## tetragonal ordered HgSe0.125Te0.875 (space group P-42m), Sb on the Te site (site 2 of 4), 1 out of 14
DFT (LDA) results
remark: doubtful: it includes the strain energy of another functional's geometry
ΔE_sub: 0.71 eV

## cubic niobium telluride (Nb3Te) (space group Pm-3n), N on the Te site, 1 out of 8
rev-vdW-DF2 results
remark: doubtful: it includes the strain energy of another functional's geometry
ΔE_sub: 1.67 eV

## h-Al2Ti, Sb on the Ti site, 1 out of 12
vdW-DF results
remark: doubtful: it includes the strain energy of another functional's geometry
ΔE_sub: 3.00 eV

## orthorhombic GeO3Zn (space group Pnma), Ag on the Ge site, 1 out of 8
DFT-HSE06 results
remark: doubtful: it includes the strain energy of another functional's geometry
ΔE_sub: 7.72 eV

## orthorhombic intermetallic IrGaAl4 (space group Fddd), Ru on the Ir site, 1 out of 4
vdW-DF2 results
remark: doubtful: it includes the strain energy of another functional's geometry
ΔE_sub: 1.30 eV

## Ti3GaC (space group R-3m), Pb substituting for Ga, 1 in 7
PET-OMat-S (machine-learned potential) results
ΔE_sub: 0.97 eV

## monoclinic ordered Sn0.375Ge0.625 (space group Cm), Sb on the Sn site (site 3 of 3), 1 out of 12
DFT-HSE06 results
remark: doubtful: it includes the strain energy of another functional's geometry
ΔE_sub: 0.50 eV

## hexagonal Si2W, As on the Si site, 1 out of 18
DFT-r2SCAN results
ΔE_sub: 2.01 eV

## tetragonal palladium indium germanide (Pd5InGe) (space group P4/mmm), Zn on the Pd site (12-fold site), 1 out of 20
rev-vdW-DF2 results
remark: doubtful: it includes the strain energy of another functional's geometry
ΔE_sub: -0.22 eV

## tetragonal intermetallic Mg2ZrPt9 (space group P4/mmm), Ni on the Pt site (site 1 of 4), 1 out of 18
DFT-PBEsol results
ΔE_sub: 0.62 eV

## thortveitite-type Sc2Ge2O7 (space group C2/m), Co substituting for Ge, 1 in 8
DFT-PBEsol results
ΔE_sub: 3.79 eV

## monoclinic GeLa2NiO6 (space group C2/m), In on the Ge site, 1 out of 4
DFT-PBEsol results
remark: not the ground state
ΔE_sub: 1.85 eV

## monoclinic BiIO3Te (space group P21/c), Pb on the Bi site, 1 out of 4
r2SCAN+D3(BJ) results
ΔE_sub: 0.97 eV

## rhombohedral intermetallic La6Ir2CoAu (space group R3), Mn on the Ir site (next to 1 Co and 6 La), 1 out of 6
DFT-HSE06 results
remark: doubtful: it includes the strain energy of another functional's geometry
ΔE_sub: 1.98 eV

## triclinic GeSc5Te5 (space group P-1), Se on the Te site (site 3 of 3), 1 out of 15
DFT-r2SCAN results
ΔE_sub: -0.76 eV

## cubic calcium niobium oxide (Ca2Nb2O7) (space group Fd-3m), C on the O site (next to 4 Ca), 1 out of 28
MACE-MPA-0 (machine-learned potential) results
ΔE_sub: 8.94 eV

## tetragonal intermetallic W2Rh9Ga (space group P4/mmm), Zr on the W site, 1 out of 8
r2SCAN+SOC results
ΔE_sub: -1.82 eV

## tetragonal intermetallic Nb3Au2 (space group I4/mmm), La on the Nb site (next to 5 Au and 9 Nb), 1 out of 15
BLYP results
remark: doubtful: it includes the strain energy of another functional's geometry
ΔE_sub: 0.81 eV

## orthorhombic intermetallic La2Au4AgGa3 (space group C222), In on the Au site (site 2 of 3), 1 out of 12
DFT-r2SCAN results
ΔE_sub: 0.27 eV

## tetragonal zirconium platinum silicide (Zr2PtSi2) (space group P4/mbm), Ir on the Pt site, 1 out of 6
DFT-PBEsol results
ΔE_sub: 0.00 eV

## galena (PbS), Ag on the Pb site, 1 out of 16
DFT-r2SCAN results
remark: doubtful: it includes the strain energy of another functional's geometry
ΔE_sub: 1.47 eV

## Zr3NiO (space group Cmcm), Ge substituting for Ni, 1 in 6
DFT-HSE06 results
ΔE_sub: -0.56 eV

## AlC2Zr3 MAX phase, Au on the Zr site (6-fold site), 1 out of 24
DFT-r2SCAN results
ΔE_sub: 6.74 eV

## Mg5RhAg (space group P4/mmm), Ni substituting for Rh, 1 in 4
BEEF-vdW results
ΔE_sub: 1.00 eV